Crystal, Space group, Method, Polycrystalline transverse sound velocity [km/s], Debye temperature from elastic constants [K]
Sr2Mg2Zn3AgSi4, Cm, PET-MAD-S 1.6 (machine-learned potential), 2.844, 344.4